DFT results

| compound | symmetry | case | functional | remark | result |
|---|---|---|---|---|---|
| tetragonal Pt3AuZn4 | P4/mmm | under uniaxial strain of +1% in the [100] direction | MACE-MPA-0 (machine-learned potential) | - | strain energy Es 0.601 meV atom⁻¹; uniaxial stress (+ tensile, − compressive) 1.254 GPa |
| bismuth iridate pyrochlore | - | under uniaxial strain of -0.8% in the [111] direction | PET-MAD-S 1.6 (machine-learned potential) | - | strain energy Es 0.559 meV atom⁻¹; uniaxial stress (+ tensile, − compressive) -1.851 GPa |
| cubic Mg2Pd6B | Fm-3m | +3% uniaxial deformation along [110], cell otherwise fixed | SevenNet-l3i5 (machine-learned potential) | - | strain energy Es 7.071 meV atom⁻¹; uniaxial stress (+ tensile, − compressive) 4.835 GPa |
| Ag15P4S16Cl3 | I-43d | -3% biaxial strain in the (110) plane | PET-OMAD-S (machine-learned potential) | doubtful: the cells may differ in a second way, such as a distortion that only some of them made, so their differences needn't come from the stated change | strain energy Es 3.408 meV atom⁻¹; mean in-plane stress σ∥ (positive = tensile) -1.213 GPa |
| monoclinic Ba3Ag3AuIn2 | Cm | (100) in-plane biaxial strain of -1% | PET-OMat-S (machine-learned potential) | - | strain energy Es 1.098 meV atom⁻¹; mean in-plane stress σ∥ (positive = tensile) -0.556 GPa |
| Au3AgIn3Sb2 | I-4m2 | -3% biaxial strain in the (110) plane | r2SCAN | doubtful | strain energy Es 8.564 meV atom⁻¹ |
| HfSn2TiS8 | C2/m | +3.6% biaxial strain in the (001) plane | WC | - | strain energy Es 13.99 meV atom⁻¹; mean in-plane stress σ∥ (positive = tensile) 2.853 GPa |
| FeSn2 | I4/mcm | +3% shear strain between [100] and [001] | PET-OMat-S (machine-learned potential) | - | strain energy Es 2.381 meV atom⁻¹; shear component of the stress tensor 1.309 GPa |
| hexagonal IrCu11 | P-62m | +3% (11-20) biaxial strain, out-of-plane dimension fixed | PET-OMat-S (machine-learned potential) | - | strain energy Es 21.44 meV atom⁻¹; mean in-plane stress σ∥ (positive = tensile) 8.721 GPa |
| brownmillerite barium indate | - | under uniaxial strain of -2% in the [010] direction | r2SCAN | - | strain energy Es 2.278 meV atom⁻¹; uniaxial stress (+ tensile, − compressive) -2.007 GPa |
| orthorhombic Al4CO4 (aluminum tetraoxycarbide) | Cmc21 | (001) in-plane biaxial strain of -1% | PET-OMat-S (machine-learned potential) | - | strain energy Es 1.904 meV atom⁻¹; mean in-plane stress σ∥ (positive = tensile) -2.405 GPa |
| theta-TaN | P-6m2 | +4.5% shear strain between [1-100] and [11-20] | PET-OMat-S (machine-learned potential) | - | strain energy Es 15.45 meV atom⁻¹; shear component of the stress tensor 10.16 GPa |